Calculated properties

crystal, space group, method, remark, highest optical phonon frequency at Γ [1/cm]
half-Heusler ZrNiGe, -, MACE-MPA-0 (machine-learned potential), without LO-TO splitting, 232
Ge3C, Imm2, PET-OMat-S (machine-learned potential), without LO-TO splitting, 715
Sc2Pd2Ge, C2/c, PBEsol, without LO-TO splitting, 242
monoclinic CoPdAs₆, C2/m, PBEsol, without LO-TO splitting, 294